Simulation summary

the aqueous cleavage of the Si-N bond of Si(CH3)(OH)2-NHSiH3 (a cluster model of SiCN) by water (helped by NH3) (3 further explicit waters, etchant at 1 mol/L, associative path) was studied in ωB97M-V/C-PCM//B3LYP-D4 (remark: this method missed its lab check; in ωB97M-V/SMD it lies below a neighboring minimum, so is no barrier from that side), where its ΔG‡ for Si-N bond cleavage via TS3 measured from the separated reactants at 25 °C equals 45.4 kJ mol⁻¹.

Within ωB97M-V/SMD//B3LYP-D4, the Ta–O bond-breaking step in the wet etching of Ta2O5 (modeled by the TaO(OH)2-OTaO(OH)2 cluster) by CH3COOH(aq) (1 M etchant, 3 more waters treated explicitly, bond from the metal to the incoming group forms first) (remark: this method missed its lab check; in ωB97M-V/SMD it lies below a neighboring minimum, so is no barrier from that side; includes the metal's uptake of water; the metal may hold too few waters; forms with a further bridge, which can be much lower, were left out) is found to have a free energy of the H-transfer transition state TS3 relative to the isolated reactants at 25 °C of -64.2 kJ mol⁻¹.

the aqueous cleavage of the Si-N bond of Si(NHSiH3)F2-NHSiH3 (a cluster model of silicon nitride) by OH⁻ with N(CH3)4⁺ (3 further explicit waters, etchant at 1 mol/L, its parts already together, associative path) was studied in r²SCAN-D4/SMD//B3LYP-D4 (remark: this method missed its lab check; in ωB97M-V/SMD it lies below a neighboring minimum, so is no barrier from that side), where its Gibbs free energy of TS3 (Si-N bond cleavage and H transfer) relative to the separated reactants at 25 °C equals -15.4 kJ mol⁻¹.

the aqueous cleavage of the Si-N bond of SiF3-NHBH2 (a cluster model of SiBN) by HF with H3O⁺ (3 further explicit waters, etchant at 1 mol/L, its parts already together, associative path) was studied in DLPNO-CCSD(T)/CBS//B3LYP-D4 plus ωB97M-V/SMD solvation (remark: this method missed its lab check; in ωB97M-V/SMD it lies below a neighboring minimum, so is no barrier from that side), where its ΔG‡ for Si-N bond cleavage via TS3 measured from the separated reactants at 25 °C equals 9.7 kJ mol⁻¹.

Within ωB97M-V/SMD//B3LYP-D4, the aqueous cleavage of the Si-N bond of Si(SiH3)2(NH2)-NHSiH3 (a cluster model of silicon-rich nitride) by F⁻ (3 added explicit waters, c(etchant) = 1 mol/L, along the associative path) (remark: this method missed its lab check; no saddle was found, so a constrained structure stands in for it) is found to have a ΔG‡ for Si-N bond cleavage via TS3 measured from the separated reactants at 25 °C of 77.9 kJ mol⁻¹.

Within r²SCAN-D4/SMD//B3LYP-D4, the aqueous cleavage of the Si-O bond of Si(OSiH3)F2-OSiH3 (a cluster model of SiO2) by water (helped by H3PO4) (3 further explicit waters, etchant at 1 mol/L, associative path) (remark: this method missed its lab check) is found to have a free energy of the H-transfer transition state TS3 relative to the isolated reactants at 25 °C of 34.2 kJ mol⁻¹ and a Gibbs energy of the third reaction intermediate (adduct) minus the summed Gibbs energies of the individual reactants at 25 °C of 38.9 kJ mol⁻¹.

water-induced Si–Ge bond scission in aqueous SiF3-Ge(SiH3)3 (a molecular model of SiGe) (3 additional explicit water molecules, pure water, associative mechanism) was studied in ωB97M-V/C-PCM//B3LYP-D4 (remark: this method missed its lab check; in ωB97M-V/SMD it lies below a neighboring minimum, so is no barrier from that side), where its free energy of the H-transfer transition state TS3 relative to the isolated reactants at 25 °C equals 46.3 kJ mol⁻¹.

Within ωB97M-V/SMD//B3LYP-D4, the aqueous oxidation of the Ga-P bond of GaCl2(H2O)-PH2 (a cluster model of GaP) by H2O2 (3 further explicit waters, etchant at 1 mol/L, multistep oxidation) (remark: this method missed its lab check; probably too high, as this functional overestimates saddles with a long O-O bond; includes the metal's uptake of water; the metal may hold too few waters) is found to have a ΔG of TS3 relative to separated reactants (P–O formation, Ga–P and O–O scission, H transfer, 25 °C) of 101.2 kJ mol⁻¹.

the aqueous cleavage of the Si-Ge bond of Si(GeH3)(SiH3)(OH)-GeH3 (a cluster model of SiGe) by HF2⁻ (3 further explicit waters, etchant at 1 mol/L, associative path) was studied in ωB97M-V/SMD//B3LYP-D4 (remark: this method missed its lab check; in ωB97M-V/SMD it lies below a neighboring minimum, so is no barrier from that side), where its free energy of the H-transfer transition state TS3 relative to the isolated reactants at 25 °C equals 34.6 kJ mol⁻¹.

aqueous-phase rupture of the Ge–H bond of GeH3-H by the OH⁻ anion, with the N(CH3)4⁺ cation (3 more waters included explicitly, 1 mol dm⁻³ etchant with its components already associated, proceeds associatively) was studied in ωB97M-V/SMD//B3LYP-D4 (remark: this method missed its lab check; a structure keeps a stray imaginary mode), where its free energy of the H-transfer transition state TS3 relative to the isolated reactants at 25 °C equals 109.4 kJ mol⁻¹.

the aqueous scission of the molybdenum–oxygen bond in MoO2(OH)-OMoO2OH (a molecular model for MoO3) by HF in the presence of H3O⁺ (reactants plus 3 explicit H2O, preformed etchant complex conc. 1 M, incoming group attaches to the metal first) was studied in ωB97M-V/SMD//B3LYP-D4 (remark: this method missed its lab check; no saddle was found, so a constrained structure stands in for it; includes the metal's uptake of water; the metal may hold too few waters; forms with a further bridge, which can be much lower, were left out), where its ΔG‡ for Mo-O bond cleavage via TS3 measured from the separated reactants at 25 °C equals 10.6 kJ mol⁻¹.

aqueous-phase Si-N cleavage by HF + H3PO4 in Si(OH)F2-NHSiH3 (SiN cluster model) (3 more waters included explicitly, 1 mol dm⁻³ etchant with its components already associated, proceeds associatively) was studied in PBE0-D3(BJ)/SMD//B3LYP-D4 (remark: this method missed its lab check; no saddle was found, so a constrained structure stands in for it), where its ΔG‡ for Si-N bond cleavage via TS3 measured from the separated reactants at 25 °C equals -4.1 kJ mol⁻¹.

the aqueous reaction of H3PO4 with TaO(OH)2-NHTaO(OH)2 (a model cluster for the oxidised surface of tantalum nitride) that breaks the Ta–N bond (1 M etchant, 3 more waters treated explicitly, bond from the metal to the incoming group forms first) was studied in ωB97M-V/SMD//B3LYP-D4 (remark: this method missed its lab check; no saddle was found, so a constrained structure stands in for it; includes the metal's uptake of water; the metal may hold too few waters; forms with a further bridge, which can be much lower, were left out), where its ΔG‡ for Ta-N bond cleavage via TS3 measured from the separated reactants at 25 °C equals -112.3 kJ mol⁻¹.

Within r²SCAN-D4/SMD//B3LYP-D4, the aqueous cleavage of the Ge-O bond of Ge(OH)2F-OSiH3 (a cluster model of SiGe's oxide) by OH⁻ (3 further explicit waters, etchant at 1 mol/L, associative path) (remark: this method missed its lab check; in ωB97M-V/SMD it lies below a neighboring minimum, so is no barrier from that side) is found to have a ΔG‡ of TS3 (step with 2 H transfers) with respect to the separated reactants at 25 °C of -20.3 kJ mol⁻¹.

the aqueous cleavage of the Si-O bond of SiF3-OZr(OH)3 (a cluster model of a silicate of Zr) by H3PO4 (3 further explicit waters, etchant at 1 mol/L, associative path) was studied in r²SCAN-D4/SMD//B3LYP-D4 (remark: this method missed its lab check; no saddle was found, so a constrained structure stands in for it; includes the metal's uptake of water; the metal may hold too few waters; forms with a further bridge, which can be much lower, were left out), where its ΔG‡ for Si-O bond cleavage via TS3 measured from the separated reactants at 25 °C equals -0.8 kJ mol⁻¹.

Within PBE0-D3(BJ)/SMD//B3LYP-D4, the aqueous cleavage of the Ga-O bond of [Ga(OH)3-OSi(OH)3]⁻ (a cluster model of a silicate of Ga) by HF2⁻ (3 further explicit waters, etchant at 1 mol/L, a path on which the metal first binds the new group) (remark: this method missed its lab check; continuum solvation is poor at so high a charge; includes the metal's uptake of water; the metal may hold too few waters; forms with a further bridge, which can be much lower, were left out) is found to have a ΔG‡ for Ga-O bond cleavage via TS3 measured from the separated reactants at 25 °C of 31.8 kJ mol⁻¹.